Simulation summary

Within HSE06 hybrid DFT, a F–S defect pair (FO–SO) in quartz (SiO2) (space group P3_221, no. 154) (charge 0, spin 1/2, about C1 symmetry, nucleus: O with 2 Si at 1.62 to 1.64 Å, 1.64 Å from the atom with the most spin) (remark: this charge is never the stable one) is found to have an isotropic ¹⁷O hyperfine constant A_iso of -35.5 MHz, an anisotropic part b of the ¹⁷O hyperfine interaction (A∥ = a_iso + 2b) of -10.6 MHz, a ¹⁷O NQCC of -4.70 MHz, a quadrupolar asymmetry parameter η_Q of 0.47, a local spin population from Voronoi analysis of 0.063 electrons and a s contribution to the site's PAW-sphere spin magnetisation of 0.004 electrons.
the third transition state in the aqueous cleavage of the Si-H bond of Si(SiH3)(OH)2-H (a cluster model of silicon) by NH2O⁻ (3 further explicit waters, etchant at 1 mol/L, associative path; at this point: H transfer) was studied in ωB97M-V/SMD//B3LYP-D4, where its IAO partial charge of the central Si equals 1.48 e and its partial charge on the leaving hydrogen from intrinsic atomic orbital analysis equals -0.43 e.
Within harmonic transition-state theory on rev-vdW-DF2, the reaction Zr(CH3CH(CH2)CH3)Cl3* + H* → ZrCl3* + CH3CH(CH3)CH3* on Al-terminated D023-ZrAl3(110) (remark: this method missed its lab check on barriers) is found to have a log10 of the site-normalized forward rate constant in s⁻¹ at unit coverages, 200 °C of 5.1, a log10 of the site-normalized forward rate constant in s⁻¹ at unit coverages, 300 °C of 6.6, a log10 of the site-normalized forward rate constant in s⁻¹ at unit coverages, 400 °C of 7.7 and a log10 k_b (s⁻¹ per site, unit coverages) at 300 °C of 7.1.
Within HSE06 ΔSCF on r2SCAN geometries, a metal with a share of the trapped electrons at interstitial H (charge -1; with two electrons trapped on metals) in non-crystalline In–Ga–Zn oxide with [In]:[Ga]:[Zn] = 1:4:1 (remark: not checked against measurements; a learned potential made the glass; some sites may ionize in a larger cell; some sites aren't minima in HSE06; most sites include a lasting rearrangement of the glass; most sites are probably less stable than at charge +1) is found to have a dispersion (1 s.d.) of indium 3d core-level shifts among the 33 such sites occupied by indium of 0.29 eV.